MACE-MPA-0 (machine-learned potential) gives Cu6TeS2Se3 in P3m1, No. 156 (remark: doubtful: the cell and its end members may not have kept one structure) a mixing enthalpy with respect to P3m1 Cu2SSe and P3m1 Cu2TeSe of 13.49 meV per atom.